DFT results

cubic AuIn$_2$ intermetallic (Fm$\bar{3}$m, No. 225), strained +1.8% in shear between [001] and [110] by HISS (remark: doubtful: the k-mesh, or the interpolation on it, may be too coarse) => DOS within ~0.2 eV of E$_F$ 0.288 states/eV per atom, mean Fermi speed 14.11 10⁵ m/s
SnZn3Se4 (I4/mmm) by DFT-r2SCAN => DOS within ~0.2 eV of E$_F$ 0.207 states/eV per atom
Ti3Co4 (I4/mmm) by AM05 => DOS within ~0.2 eV of E$_F$ 1.320 states/eV per atom, electron spin polarization in an energy window around E$_F$ -39.21 %, largest atomic spin magnetic moment 1.184 μ_B
Pd2Pt6In (Imm2), +2.25% biaxial strain in the (100) plane by DFT-r2SCAN => DOS within ~0.2 eV of E$_F$ 0.939 states/eV per atom, strain energy 7.588 meV per atom, average in-plane stress (σ$_{xx}$ + σ$_{yy}$)/2 (tensile > 0) 3.266 GPa
tetragonal TiLiAu intermetallic (I4mm, No. 107) by DFT-r2SCAN (remark: not the ground state) => DOS within ~0.2 eV of E$_F$ 0.546 states/eV per atom, mean Fermi speed 3.579 10⁵ m/s, electron spin polarization in an energy window around E$_F$ 38.26 %, largest atomic spin magnetic moment 0.759 μ_B
trigonal vanadium platinum silicide (VPt$_4$Si$_5$) (P3m1, No. 156), +1.6% (0001) biaxial strain by DFT-r2SCAN => DOS within ~0.2 eV of E$_F$ 0.328 states/eV per atom, strain energy 7.839 meV per atom, average in-plane stress (σ$_{xx}$ + σ$_{yy}$)/2 (tensile > 0) 4.853 GPa
tetragonal Cd$_3$HgS$_3$Se (P4/mmm, No. 123) by WC => DOS within ~0.2 eV of E$_F$ 0.170 states/eV per atom
monoclinic Ag$_7$In$_3$ intermetallic (C2/m, No. 12) by DFT-r2SCAN (remark: doubtful) => DOS within ~0.2 eV of E$_F$ 0.250 states/eV per atom
Co2AlSi2 (P-3m1) by DFT-PBEsol => DOS within ~0.2 eV of E$_F$ 0.294 states/eV per atom
tetragonal As$_2$S$_2$Te (I4/mmm, No. 139), constrained to the Sb$_2$S$_2$Te lattice by r2SCAN-L => DOS within ~0.2 eV of E$_F$ 0.461 states/eV per atom
orthorhombic molybdenum cobalt boride (MoCo$_2$B$_4$) (Immm, No. 71) by LAK => DOS within ~0.2 eV of E$_F$ 0.250 states/eV per atom
tetragonal Ta$_5$WCo$_4$ intermetallic (P4/mmm, No. 123) by DFT-PBEsol => DOS within ~0.2 eV of E$_F$ 1.073 states/eV per atom